dielectric-dependent range-separated hybrid r2SCAN run on 4% biaxially tensile-strained free-standing ML 2H-WS2 containing one Ta_W defect (remark: depends on the cell's size; a charge is only barely stable; such values missed their lab check) finished: (+/0) donor level above the valence band = 0.07 eV, (+/0) donor level below the conduction band = 1.84 eV, position of the +1/0 defect transition level relative to E_vac = -6.10 eV
DD-RSH-CAM run on Zn2SnO4 (dizinc stannate) (#91), Be incorporated on the Zn sublattice (Be(Zn)), Wyckoff 4a site, 6-fold coordinated by O, mean neighbour distance 2.13 Å (remark: the host's gap may be too wide) finished: (+/0) donor level above the valence band = 1.78 eV, (+/0) donor level below the conduction band = 2.99 eV
DD-r2SCAN run on rutile titanium(IV) oxide, missing Ti atom (v(Ti)), net spin moment: 1 μB for charge -3, 0 μB for charge -4 (remark: one charge is never the lowest (negative U); depends on the cell's size; the host itself traps this carrier about as well) finished: (3−/4−) transition level above the valence band = 0.38 eV, (3−/4−) transition level below the conduction band = 3.09 eV
DD-RSH-CAM run on ordered Ga0.75Al0.25P (#215), B incorporated on the P sublattice (B(P)), ordered alloy (remark: not converged with the cell's size) finished: (0/−) acceptor level above the valence band = 0.32 eV, (0/−) acceptor level below the conduction band = 2.06 eV